r2SCAN+rVV10 gives the reaction O-H* + SiMe3(NEt2) → O-SiMe2(NEt2)* + CH4 (first ligand exchange) on amorphous SiO2 with 4.1 OH per nm² (1.45 nm² cell) (remark: one patch of a glass that a learned potential made) a Bader charge of the reacting O atom at the transition state of -1.53 e, a Bader charge of the reacting H atom at the transition state of 0.41 e, a Bader charge of the reacting Si atom at the transition state of 2.96 e and a Bader charge of the reacting C atom at the transition state of -0.64 e.